1. H5IrMg2 (space group #107): r2SCAN shifted to the HSE06 gap n_o(589 nm) 2.42, RI at 589 nm (along c) 2.75
2. C10H10K2O8S2 (space group #14): r2SCAN+rVV10 electron effective mass for density of states calculations 2.7 m₀, N_c at 300 K 1.1e+20 cm^-3, energy separation between the two lowest conduction bands 0.32 eV, effective mass of a hole (m*_h) 6.2 m₀, hole density-of-states effective mass 5.6 m₀, effective DOS N_v (T = 300 K) 3.3e+20 cm^-3